DFT results

According to PBEsol, VRhGe in F-43m has a lowest optical phonon at the zone centre (negative if imaginary) of 218.7 cm⁻¹ and a birefringence (extraordinary less ordinary index) of 0.000.
At the r2SCAN level, Fr2CuAgO4 in Amm2 (uniaxial [100] strain of +3%) shows a lowest optical phonon at the zone centre (negative if imaginary) of 41.99 cm⁻¹.
According to PET-OMat-S (machine-learned potential), In2Sc2AlN5 in R3m (on the lattice of Y2Sc2AlN5) has a lowest optical phonon at the zone centre (negative if imaginary) of 75.40 cm⁻¹.
According to HSE06, InAl3Ga3P4Sb3 in Cm (ε_biax = +3% in the (001) plane) has a lowest optical phonon at the zone centre (negative if imaginary) of 46.87 cm⁻¹.
According to HSE06, Zr8Co2NiPd in P422 has a lowest optical phonon at the zone centre (negative if imaginary) of 51.28 cm⁻¹.
According to PBEsol, Bi2SO6 in C2/c has a lowest optical phonon at the zone centre (negative if imaginary) of 61.78 cm⁻¹, a mean electronic relative permittivity of 5.370 and a long-wavelength refractive index (mean over directions) of 2.317.
At the SevenNet-l3i5 (machine-learned potential) level, HgBi2F8 in C2/m shows a lowest optical phonon at the zone centre (negative if imaginary) of 63.00 cm⁻¹.
According to PBEsol, In5GaP5Bi in Pmm2 has a lowest optical phonon at the zone centre (negative if imaginary) of 14.39 cm⁻¹, a mean lattice thermal conductivity at 300 K of 4.095 W/(m K) and a mean lattice thermal conductivity at 300 K with a single isotope of each element of 4.124 W/(m K).
According to PBEsol, CdSnS2 in C2/m has a lowest optical phonon at the zone centre (negative if imaginary) of 68.02 cm⁻¹.
At the rVV10 level, VPt2Se4Te2 in C2/m shows a lowest optical phonon at the zone centre (negative if imaginary) of -70.11 cm⁻¹.
At the PET-MAD-S 1.6 (machine-learned potential) level, Ti4MoAl in P4/mmm shows a lowest optical phonon at the zone centre (negative if imaginary) of 112.7 cm⁻¹.
According to PET-OMAD-S (machine-learned potential), BaAgZn2Ga in Imm2 (at 4 GPa) has a lowest optical phonon at the zone centre (negative if imaginary) of 48.15 cm⁻¹.
At the LDA level, half-Heusler LiAlSn shows a lowest optical phonon at the zone centre (negative if imaginary) of 265.1 cm⁻¹.
At the PBEsol level, ordered Cd0.2Zn0.8O in I-4m2 shows a lowest optical phonon at the zone centre (negative if imaginary) of 56.37 cm⁻¹.
According to PET-MAD-S 1.6 (machine-learned potential), GeSn6C in P3m1 (ε_biax = +2.4% in the (0001) plane) has a lowest optical phonon at the zone centre (negative if imaginary) of 28.28 cm⁻¹.
According to rev-vdW-DF2, PtTe2 in P-3m1 (-1.6% biaxial strain in the (0001) plane) has a lowest optical phonon at the zone centre (negative if imaginary) of 110.6 cm⁻¹.
According to PBEsol, rock-salt BaO (strained +4.5% in shear between [001] and [110]) has a lowest optical phonon at the zone centre (negative if imaginary) of 75.94 cm⁻¹.
At the HSE06 level, CdScS2 in R-3m (constrained to the MgScS2 lattice) shows a lowest optical phonon at the zone centre (negative if imaginary) of 127.2 cm⁻¹.
According to PET-OMAD-S (machine-learned potential), Zr2Cd in I4/mmm has a lowest optical phonon at the zone centre (negative if imaginary) of 97.77 cm⁻¹.
According to r2SCAN, CaH4O2Br2 in C2/m has a lowest optical phonon at the zone centre (negative if imaginary) of 29.52 cm⁻¹.
According to PET-OMat-S (machine-learned potential), ordered Ba2Zn0.5Cd0.5 in Cmmm (ε_biax = -1.5% in the (001) plane) has a lowest optical phonon at the zone centre (negative if imaginary) of 41.14 cm⁻¹.
According to HSE06, LiY2AuO2Te2 in P-4m2 (uniaxial [100] strain of +0.8%) has a lowest optical phonon at the zone centre (negative if imaginary) of 33.73 cm⁻¹.
According to PET-OMat-S (machine-learned potential), cubic Cs2NaAlF6 in Fm-3m (+2% biaxial strain in the (001) plane) has a lowest optical phonon at the zone centre (negative if imaginary) of 74.93 cm⁻¹.
According to r2SCAN, anatase-type TaNO has a lowest optical phonon at the zone centre (negative if imaginary) of 101.1 cm⁻¹, a mean lattice thermal conductivity at 300 K of 14.08 W/(m K), a lattice thermal conductivity across the c axis at 300 K of 17.50 W/(m K), a lattice thermal conductivity along the c axis at 300 K of 7.229 W/(m K) and a mean lattice thermal conductivity at 300 K with a single isotope of each element of 14.09 W/(m K).
At the PBEsol level, CuNiO2 in C2/m (ε_biax = +1% in the (001) plane) shows a lowest optical phonon at the zone centre (negative if imaginary) of 128.3 cm⁻¹.
At the PBEsol level, MgCd4Hg3Te8 in P3m1 shows a lowest optical phonon at the zone centre (negative if imaginary) of 12.40 cm⁻¹, a mean lattice thermal conductivity at 300 K of 1.625 W/(m K), a lattice thermal conductivity across the c axis at 300 K of 1.765 W/(m K), a lattice thermal conductivity along the c axis at 300 K of 1.343 W/(m K) and a mean lattice thermal conductivity at 300 K with a single isotope of each element of 1.636 W/(m K).
According to HSE06, LaHgSi in I41md has a lowest optical phonon at the zone centre (negative if imaginary) of 36.70 cm⁻¹.
According to PBEsol, Mg3Pt2ZnSi2 in P3m1 has a lowest optical phonon at the zone centre (negative if imaginary) of 70.85 cm⁻¹, a resistivity from phonons at 300 K (in the basal plane) of 15.42 μΩ cm, an electron-phonon coupling constant λ of 0.668 and an electrons' mean free path at 300 K of 9.357 nm.
According to r2SCAN, Y6Zn2AlIn3 in I4mm has a lowest optical phonon at the zone centre (negative if imaginary) of 68.59 cm⁻¹.
According to HSE06, FeSi-type RuSi in P213 (under uniaxial strain of +1% in the [110] direction, other dimensions fixed) has a lowest optical phonon at the zone centre (negative if imaginary) of 176.1 cm⁻¹.
According to r2SCAN, NaTlS5 in Cm has a lowest optical phonon at the zone centre (negative if imaginary) of 41.95 cm⁻¹, a mean electronic relative permittivity of 5.144 and a long-wavelength refractive index (mean over directions) of 2.268.
At the PET-OMat-S+D3(BJ) (machine-learned potential) level, CsSrP in P4/nmm shows a lowest optical phonon at the zone centre (negative if imaginary) of 37.18 cm⁻¹, a mean lattice thermal conductivity at 300 K of 1.139 W/(m K), a lattice thermal conductivity across the c axis at 300 K of 1.385 W/(m K), a lattice thermal conductivity along the c axis at 300 K of 0.649 W/(m K) and a mean lattice thermal conductivity at 300 K with a single isotope of each element of 1.141 W/(m K).